{"formula": "PdNiGeSi", "sg": "Pm, #6", "xc": "r²SCAN", "mean atomic volume [Å³ per atom]": 14.0}
{"formula": "In₂GaAlN₄", "sg": "R3m, #160", "xc": "GGA-PBEsol", "electron effective mass m* [m0]": 0.07}